First-principles data

With HSE06 on r2SCAN geometries, we obtain for a Ga atom (neighbours O at 1.86, 1.88, 1.89, 1.94 and 2.14 Å; nearest metal Zn at 2.94 Å; 4.63 Å from the defect) at an O vacancy holding one H (charge 0; as H on metal; the missing O was bonded to 3 Ga; nearest metals Ga at 1.7 Å, Ga at 1.9 Å, Ga at 2.3 Å, Zn at 3.4 Å and Zn at 3.7 Å) in non-crystalline Ga-Zn oxide of metal composition Ga:Zn = 1:2 (remark: not checked against measurements; a learned potential made the glass; it may ionize in a larger cell; this method's Ga and In couplings were 30 to 70% too small in two measured radicals; the isotropic part lacks core polarization; this form is never the stable one in HSE06) an A_iso(⁶⁹Ga) of 144 MHz, a ⁶⁹Ga hyperfine tensor principal component with the smallest absolute value of 140 MHz, a ⁶⁹Ga HFC tensor principal value of intermediate magnitude of 140 MHz and a principal ⁶⁹Ga hyperfine coupling constant of largest magnitude of 152 MHz.

With HSE06 on r2SCAN geometries, we obtain for a Ga atom (neighbours O at 1.85, 1.87, 1.89 and 2.06 Å; nearest metal Ga at 2.61 Å; 5.06 Å from the defect) at an O vacancy holding one H (charge 0; as H on metal; the missing O was bonded to 3 Ga; nearest metals Ga at 1.5 Å, Ga at 2.0 Å, Ga at 3.0 Å, Ga at 3.2 Å and Ga at 3.3 Å) in amorphous Ga2O3 (remark: not checked against measurements; a learned potential made the glass; this method's Ga and In couplings were 30 to 70% too small in two measured radicals; the isotropic part lacks core polarization; this form is never the stable one in HSE06) an A_iso(⁶⁹Ga) of 1076 MHz, a ⁶⁹Ga hyperfine tensor principal component with the smallest absolute value of 1035 MHz, a ⁶⁹Ga HFC tensor principal value of intermediate magnitude of 1039 MHz and a principal ⁶⁹Ga hyperfine coupling constant of largest magnitude of 1154 MHz.

With LAK on r2SCAN geometries, we obtain for a Ga atom (neighbours O at 1.79, 1.84 and 1.89 Å; nearest metal Zn at 2.78 Å; 1.64 Å from the defect) with the most spin in its sphere at an O vacancy holding one H (charge 0; as H on metal; the missing O was bonded to 1 In, 1 Ga and 2 Zn; nearest metals Ga at 1.6 Å, In at 2.0 Å, Zn at 2.6 Å, Zn at 2.7 Å and Zn at 2.7 Å) in amorphous mixed oxide of indium, gallium and zinc in the atomic proportions 5:1:6 (remark: not checked against measurements; a learned potential made the glass; it may ionize in a larger cell; the isotropic part lacks core polarization; this form is never the stable one in HSE06) an A_iso(⁶⁹Ga) of 1221 MHz, a ⁶⁹Ga hyperfine tensor principal component with the smallest absolute value of 1160 MHz, a ⁶⁹Ga HFC tensor principal value of intermediate magnitude of 1162 MHz and a principal ⁶⁹Ga hyperfine coupling constant of largest magnitude of 1341 MHz.

Calculations on a Ga atom (neighbours O at 1.84, 1.85, 1.90 and 1.91 Å; nearest metal Ga at 3.07 Å; 3.9 Å from the defect) at an O vacancy holding one H (charge 0; as H on metal; the missing O was bonded to 1 In and 2 Ga; nearest metals Ga at 1.8 Å, Ga at 2.2 Å, In at 2.2 Å, Ga at 2.9 Å and Ga at 3.3 Å) in non-crystalline In-Ga oxide of metal composition In:Ga = 1:5 with HSE06 on r2SCAN geometries (remark: not checked against measurements; a learned potential made the glass; it may ionize in a larger cell; this method's Ga and In couplings were 30 to 70% too small in two measured radicals; the isotropic part lacks core polarization; this form is never the stable one in HSE06) yield an A_iso(⁶⁹Ga) of 128 MHz, a ⁶⁹Ga hyperfine tensor principal component with the smallest absolute value of 117 MHz, a ⁶⁹Ga HFC tensor principal value of intermediate magnitude of 119 MHz and a principal ⁶⁹Ga hyperfine coupling constant of largest magnitude of 147 MHz.

With LAK on r2SCAN geometries, we obtain for a Ga atom (neighbours O at 1.84, 1.86, 1.87 and 1.89 Å; nearest metal Ga at 2.84 Å; 6.2 Å from the defect) at an O vacancy holding one H (charge 0; as H on metal; the missing O was bonded to 1 In, 1 Ga and 1 Zn; nearest metals Zn at 2.3 Å, Ga at 2.4 Å, In at 2.6 Å, Ga at 2.9 Å and Zn at 3.1 Å) in amorphous In-Ga-Zn oxide (In:Ga:Zn = 1:4:1) (remark: not checked against measurements; a learned potential made the glass; the isotropic part lacks core polarization; this form is never the stable one in HSE06) an A_iso(⁶⁹Ga) of 54.4 MHz, a ⁶⁹Ga hyperfine tensor principal component with the smallest absolute value of 52.2 MHz, a ⁶⁹Ga HFC tensor principal value of intermediate magnitude of 52.6 MHz and a principal ⁶⁹Ga hyperfine coupling constant of largest magnitude of 58.3 MHz.

With LAK on r2SCAN geometries, we obtain for the metal with the most spin at an O vacancy holding one H (charge 0; with one electron trapped on metals) in low-density a-InGaZnO4 model with ρ = 5.24 g·cm⁻³ (remark: not checked against measurements; a learned potential made the glass; the isotropic part lacks core polarization; such forms are almost never the stable ones; some sites may ionize in a larger cell; some sites aren't minima in HSE06; some sites have a separate and much higher structure than the next lower charge's) an average ⁶⁹Ga A_iso over 12 sites where that is Ga of 1876 MHz, an isotropic ⁶⁹Ga hyperfine coupling, lowest of 12 sites where that is Ga of 851 MHz, a most positive signed A_iso of ⁶⁹Ga among 12 sites where that is Ga of 4316 MHz and a ⁶⁹Ga isotropic hyperfine constant a_iso, 1σ over 12 sites where that metal is Ga of 1080 MHz.

With HSE06 on r2SCAN geometries, we obtain for a Ga atom (neighbours O at 1.82, 1.87 and 1.89 Å; nearest metal Zn at 2.79 Å; 2.0 Å from the defect) with the most spin in its sphere at an O vacancy (charge +1; the missing O was bonded to 1 In and 2 Ga; nearest metals In at 1.4 Å, Ga at 2.0 Å, Ga at 2.4 Å, In at 3.3 Å and Zn at 3.5 Å) in amorphous mixed oxide of indium, gallium and zinc in the atomic proportions 2:3:1 (remark: not checked against measurements; a learned potential made the glass; this method's Ga and In couplings were 30 to 70% too small in two measured radicals; the isotropic part lacks core polarization; this form is never the stable one in HSE06) an A_iso(⁶⁹Ga) of 1355 MHz, a ⁶⁹Ga hyperfine tensor principal component with the smallest absolute value of 1291 MHz, a ⁶⁹Ga HFC tensor principal value of intermediate magnitude of 1292 MHz and a principal ⁶⁹Ga hyperfine coupling constant of largest magnitude of 1482 MHz.

With HSE06 on r2SCAN geometries, we obtain for a Ga atom (neighbours O at 1.83, 1.85, 1.88 and 1.93 Å; nearest metal Zn at 2.92 Å; 3.78 Å from the defect) at an O vacancy (charge +1; the missing O was bonded to 3 Ga; nearest metals Ga at 1.6 Å, Ga at 2.1 Å, Ga at 2.2 Å, Ga at 3.1 Å and Zn at 3.3 Å) in non-crystalline Ga-Zn oxide of metal composition Ga:Zn = 2:1 (remark: not checked against measurements; a learned potential made the glass; this method's Ga and In couplings were 30 to 70% too small in two measured radicals; the isotropic part lacks core polarization; this form is never the stable one in HSE06) an A_iso(⁶⁹Ga) of 41.5 MHz, a ⁶⁹Ga hyperfine tensor principal component with the smallest absolute value of 38.5 MHz, a ⁶⁹Ga HFC tensor principal value of intermediate magnitude of 38.7 MHz and a principal ⁶⁹Ga hyperfine coupling constant of largest magnitude of 47.3 MHz.

Calculations on a Ga atom (neighbours O at 1.82, 1.86, 1.88 and 1.93 Å; nearest metal In at 3.10 Å; 3.34 Å from the defect) at an O vacancy holding one H (charge 0; as H on metal; the missing O was bonded to 4 In; nearest metals In at 2.1 Å, In at 2.1 Å, In at 2.1 Å, In at 2.6 Å and In at 2.9 Å) in amorphous In-Ga-Zn oxide (In:Ga:Zn = 3:2:1) with HSE06 on r2SCAN geometries (remark: not checked against measurements; a learned potential made the glass; it may ionize in a larger cell; this method's Ga and In couplings were 30 to 70% too small in two measured radicals; the isotropic part lacks core polarization; this form is never the stable one in HSE06) yield an A_iso(⁶⁹Ga) of 26.0 MHz, a ⁶⁹Ga hyperfine tensor principal component with the smallest absolute value of 24.2 MHz, a ⁶⁹Ga HFC tensor principal value of intermediate magnitude of 25.4 MHz and a principal ⁶⁹Ga hyperfine coupling constant of largest magnitude of 28.3 MHz.

With LAK on r2SCAN geometries, we obtain for a Ga atom (neighbours O at 1.78, 1.82 and 1.83 Å; nearest metal Zn at 2.65 Å; 1.9 Å from the defect) at an O vacancy with one H 4.2 Å away (charge 0; as H on metal; the missing O was bonded to 2 In and 1 Ga; the metals nearest to the vacant site are Ga at 1.9 Å, Zn at 1.9 Å, Zn at 2.3 Å, In at 3.1 Å and Ga at 3.8 Å) in amorphous mixed oxide of indium, gallium and zinc in the atomic proportions 1:3:2 (remark: not checked against measurements; a learned potential made the glass; the isotropic part lacks core polarization; this form is never the stable one in HSE06) an A_iso(⁶⁹Ga) of 567 MHz, a ⁶⁹Ga hyperfine tensor principal component with the smallest absolute value of 523 MHz, a ⁶⁹Ga HFC tensor principal value of intermediate magnitude of 526 MHz and a principal ⁶⁹Ga hyperfine coupling constant of largest magnitude of 653 MHz.

Calculations on a Ga atom (neighbours O at 1.85, 1.86, 1.87 and 1.87 Å; nearest metal In at 3.03 Å; 4.89 Å from the defect) at an O vacancy holding one H (charge 0; as H on metal; the missing O was bonded to 2 In and 1 Ga; nearest metals Ga at 1.8 Å, In at 2.4 Å, In at 2.5 Å, Ga at 3.1 Å and Zn at 3.2 Å) in amorphous mixed oxide of indium, gallium and zinc in the atomic proportions 3:1:2 with HSE06 on r2SCAN geometries (remark: not checked against measurements; a learned potential made the glass; it may ionize in a larger cell; this method's Ga and In couplings were 30 to 70% too small in two measured radicals; the isotropic part lacks core polarization; this form is never the stable one in HSE06) yield an A_iso(⁶⁹Ga) of 99.0 MHz, a ⁶⁹Ga hyperfine tensor principal component with the smallest absolute value of 95.0 MHz, a ⁶⁹Ga HFC tensor principal value of intermediate magnitude of 96.0 MHz and a principal ⁶⁹Ga hyperfine coupling constant of largest magnitude of 106 MHz.

Calculations on a Ga atom (neighbours O at 1.85, 1.87 and 1.89 Å; nearest metal Zn at 2.87 Å; 1.76 Å from the defect) with the most spin in its sphere at an O vacancy with one H 2.5 Å away (charge 0; as H on metal; the missing O was bonded to 1 In, 1 Ga and 2 Zn; the metals nearest to the vacant site are Ga at 1.8 Å, Zn at 2.1 Å, In at 2.4 Å, Zn at 2.5 Å and Ga at 3.3 Å) in amorphous mixed oxide of indium, gallium and zinc in the atomic proportions 1:1:4 with LAK on r2SCAN geometries (remark: not checked against measurements; a learned potential made the glass; the isotropic part lacks core polarization; this form is never the stable one in HSE06) yield an A_iso(⁶⁹Ga) of 1797 MHz, a ⁶⁹Ga hyperfine tensor principal component with the smallest absolute value of 1723 MHz, a ⁶⁹Ga HFC tensor principal value of intermediate magnitude of 1724 MHz and a principal ⁶⁹Ga hyperfine coupling constant of largest magnitude of 1945 MHz.

With LAK on r2SCAN geometries, we obtain for a Ga atom (neighbours O at 1.84, 1.86 and 1.88 Å; nearest metal Ga at 3.01 Å; 2.94 Å from the defect) with the most spin in its sphere at an O vacancy holding one H (charge 0; as H on metal; the missing O was bonded to 1 In and 2 Ga; nearest metals Ga at 1.8 Å, In at 2.2 Å, Ga at 2.3 Å, Ga at 3.3 Å and Ga at 3.7 Å) in non-crystalline In-Ga oxide of metal composition In:Ga = 1:2 (remark: not checked against measurements; a learned potential made the glass; the isotropic part lacks core polarization; this form is never the stable one in HSE06) an A_iso(⁶⁹Ga) of 2701 MHz, a ⁶⁹Ga hyperfine tensor principal component with the smallest absolute value of 2618 MHz, a ⁶⁹Ga HFC tensor principal value of intermediate magnitude of 2619 MHz and a principal ⁶⁹Ga hyperfine coupling constant of largest magnitude of 2866 MHz.

Calculations on a Ga atom (neighbours O at 1.78, 1.83 and 1.87 Å; nearest metal Ga at 3.00 Å; 1.4 Å from the defect) with the most spin in its sphere at an O vacancy with one H 3.9 Å away (charge 0; as H on metal; the missing O was bonded to 1 In and 2 Ga; the metals nearest to the vacant site are Ga at 1.4 Å, In at 2.2 Å, In at 2.5 Å, In at 2.6 Å and In at 3.6 Å) in non-crystalline In-Ga oxide of metal composition In:Ga = 3:1 with HSE06 on r2SCAN geometries (remark: not checked against measurements; a learned potential made the glass; this method's Ga and In couplings were 30 to 70% too small in two measured radicals; the isotropic part lacks core polarization; this form is never the stable one in HSE06) yield an A_iso(⁶⁹Ga) of 1127 MHz, a ⁶⁹Ga hyperfine tensor principal component with the smallest absolute value of 1060 MHz, a ⁶⁹Ga HFC tensor principal value of intermediate magnitude of 1064 MHz and a principal ⁶⁹Ga hyperfine coupling constant of largest magnitude of 1257 MHz.